1. A15 SnMo3 (space group Pm-3n), germanium-for-molybdenum substitution, 1 of 24 replaced: LDA mean density of states in a window of roughly ±0.4 eV centred on EF 0.604 states/eV per atom
2. tetragonal Pd4MgCa2Sb3 (space group P-4m2), neutral vacant palladium site (site 1 of 3), 30-atom simulation cell: GGA-PBEsol mean density of states in a window of roughly ±0.4 eV centred on EF 0.474 states/eV per atom
3. rhombohedral Al4CuAg2 (space group R3m), lead-for-aluminum substitution (next to 3 Ag, 6 Al and 3 Cu), 1 of 16 replaced: r²SCAN mean density of states in a window of roughly ±0.4 eV centred on EF 0.313 states/eV per atom
4. tetragonal In3La12Mg (space group P4/mmm), neutral vacant lanthanum site (site 4 of 5), 32-atom simulation cell: HISS mean density of states in a window of roughly ±0.4 eV centred on EF 1.021 states/eV per atom
5. Hf3Zr3GaBi2 (space group P-62m), neutral Bi vacancy, 27-atom cell: GGA-PBEsol mean density of states in a window of roughly ±0.4 eV centred on EF 0.667 states/eV per atom
6. orthorhombic SnIr2LaSb (space group Cmme), gallium-for-tin substitution, 1 of 6 replaced: GGA-PBEsol mean density of states in a window of roughly ±0.4 eV centred on EF 0.612 states/eV per atom
7. triclinic Pd8Pt3Mg2 (space group P-1): rev-vdW-DF2 mean density of states in a window of roughly ±0.4 eV centred on EF 1.087 states/eV per atom
8. orthorhombic Sn4IrRuCa2 (space group Amm2), silver-for-iridium substitution, 1 of 4 replaced: r2SCAN+rVV10 mean density of states in a window of roughly ±0.4 eV centred on EF 0.427 states/eV per atom
9. tetragonal SnTe3 (space group P4/mmm), indium-for-tin substitution, 1 of 8 replaced: r²SCAN mean density of states in a window of roughly ±0.4 eV centred on EF 0.485 states/eV per atom
10. tetragonal AlIn2Zr (space group I4/mmm), zinc-for-aluminum substitution, 1 of 9 replaced: r2SCAN+SOC mean density of states in a window of roughly ±0.4 eV centred on EF 0.357 states/eV per atom
11. V15Ru (space group Pm-3m), neutral V vacancy (site 4 of 4), 32-atom cell: HSE06 mean density of states in a window of roughly ±0.4 eV centred on EF 1.025 states/eV per atom
12. Sr2Mg2SiGe (space group P4mm), Pb substituting for Mg, 1 in 8: r2SCAN+SOC mean density of states in a window of roughly ±0.4 eV centred on EF 0.238 states/eV per atom
13. tetragonal NiHf2Si2 (space group P4/mbm): r2SCAN+rVV10 mean density of states in a window of roughly ±0.4 eV centred on EF 0.353 states/eV per atom
14. tetragonal Au2RuZr (space group P4/mmm), neutral antisite zirconium on the ruthenium sublattice, 32-atom simulation cell: r²SCAN (remark: doubtful) mean density of states in a window of roughly ±0.4 eV centred on EF 0.396 states/eV per atom
15. Ti4Co5Ir3 (space group Pm): r²SCAN mean density of states in a window of roughly ±0.4 eV centred on EF 0.864 states/eV per atom
16. tetragonal Ga4InRhY (space group P4/mmm), neutral vacant yttrium site, 28-atom simulation cell: GGA-PBEsol mean density of states in a window of roughly ±0.4 eV centred on EF 0.341 states/eV per atom
17. γ′-AlPt3, titanium-for-platinum substitution, Ti doping level: 8.33%: TPSS mean density of states in a window of roughly ±0.4 eV centred on EF 0.388 states/eV per atom
18. orthorhombic Al9W2Ti (space group Fmmm): LDA mean density of states in a window of roughly ±0.4 eV centred on EF 0.378 states/eV per atom, mixing energy relative to TiAl3 and WAl3 in the I4/mmm structure -37.89 meV atom⁻¹
19. hexagonal InY3O (space group P6_3/mmc), neutral vacant oxygen site, 30-atom simulation cell: TM mean density of states in a window of roughly ±0.4 eV centred on EF 0.890 states/eV per atom
20. tetragonal ZnAuY2 (space group P4/mmm), neutral antisite yttrium on the zinc sublattice, 32-atom simulation cell: HSE06 mean density of states in a window of roughly ±0.4 eV centred on EF 0.591 states/eV per atom
21. monoclinic Sn6AuNi (space group C2/m): GGA-PBEsol (remark: doubtful) mean density of states in a window of roughly ±0.4 eV centred on EF 0.462 states/eV per atom
22. cubic AlCa3O (space group Pm-3m), sodium-for-calcium substitution, 1 of 24 replaced: HSE06 mean density of states in a window of roughly ±0.4 eV centred on EF 0.420 states/eV per atom
23. VHfS2Se2, 2D sheet: r2SCAN+rVV10 mean density of states in a window of roughly ±0.4 eV centred on EF 0.361 states/eV per atom, spin polarisation near the Fermi level 78.66 %, maximum spin magnetic moment on a single atom 1.348 Bohr magnetons
24. TiPt5P (space group P4/mmm), Zr substituting for Ti, 1 in 4: HSE06 mean density of states in a window of roughly ±0.4 eV centred on EF 0.380 states/eV per atom
25. D022 Al3Ti (space group I4/mmm), magnesium-for-titanium substitution, Mg doping level: 11.1%: r²SCAN mean density of states in a window of roughly ±0.4 eV centred on EF 0.405 states/eV per atom
26. cubic AuIr2Te4 (space group Fd-3m), neutral vacant iridium site, 56-atom simulation cell: HSEsol mean density of states in a window of roughly ±0.4 eV centred on EF 0.371 states/eV per atom
27. trigonal Mo3HfSe2Te6 (space group P3m1), chlorine-for-tellurium substitution (site 5 of 6), 1 of 24 replaced: r2SCAN+rVV10 mean density of states in a window of roughly ±0.4 eV centred on EF 0.325 states/eV per atom
28. InMnTiS3 (space group Cmcm), neutral In interstitial, 36-atom cell: GGA-PBEsol (remark: not the ground state) mean density of states in a window of roughly ±0.4 eV centred on EF 0.501 states/eV per atom, spin polarisation near the Fermi level -22.17 %, total spin magnetic moment of the cell 10.21 Bohr magnetons, maximum spin magnetic moment on a single atom 2.651 Bohr magnetons
29. orthorhombic Ga4NAs3 (space group Amm2), neutral lithium interstitial defect, 32-atom simulation cell: SG4 mean density of states in a window of roughly ±0.4 eV centred on EF 0.129 states/eV per atom
30. trigonal Al3Cu2RhZr3 (space group P31m): HSE06 mean density of states in a window of roughly ±0.4 eV centred on EF 0.602 states/eV per atom
31. monoclinic Ga11In4GeP4Sb12 (space group Cm): vdW-DF-C09 mean density of states in a window of roughly ±0.4 eV centred on EF 0.117 states/eV per atom
32. trigonal In4Co2La3 (space group P3), neutral antisite lanthanum on the cobalt sublattice (6-fold site), 27-atom simulation cell: HISS mean density of states in a window of roughly ±0.4 eV centred on EF 0.462 states/eV per atom